Calculated properties

| compound | case | method | shortest N-Rh distance (adsorbate N, surface Rh) [Å] | longest C–C bond in the adsorbed species [Å] | C–N bond distance in the adsorbate [Å] |
|---|---|---|---|---|---|
| (CH3)3CNH2 on EtCp-precovered Rh(111) (1.9 EtCp/nm²) | 1.57 nm² cell | rev-vdW-DF2 | 2.18 | 1.54 | 1.50 |